{"formula": "perovskite CaTiO3 with 2 Na for Ca and 2 Nb for Ti in 8 formula units", "case": "one quasi-random cell, stress-free, space group P1, pseudocubic axes a ≤ b ≤ c", "xc": "DFT-PBEsol", "remark": "not checked against measurements; the perovskite cell's tilts and polarity may come from its cation order", "mean interoctahedral B–X–B bond angle [degrees]": 153.9, "maximum deviation from 90° of the angles between lattice vectors [degrees]": 1.1}
{"formula": "perovskite CaTiO3 with 2 Gd for Ca and 1 Ca vacancy in 8 formula units", "case": "lowest arrangement found, stress-free, space group Pm, pseudocubic axes a ≤ b ≤ c", "xc": "r2SCAN+rVV10", "remark": "not checked against measurements; the perovskite cell's tilts and polarity may come from its cation order", "mean interoctahedral B–X–B bond angle [degrees]": 153.1, "maximum deviation from 90° of the angles between lattice vectors [degrees]": 1.1}
{"formula": "perovskite-phase CaTiO3 with La occupying 1 of the Ca sites and N occupying 1 of the O sites in 8 formula units", "case": "lowest-energy configuration found, zero stress, space group P1, pseudocubic axes with a ≤ b ≤ c", "xc": "DFT-PBEsol", "remark": "not checked against measurements; the perovskite cell's tilts and polarity may come from its cation order", "mean interoctahedral B–X–B bond angle [degrees]": 154.6, "maximum deviation from 90° of the angles between lattice vectors [degrees]": 0.8}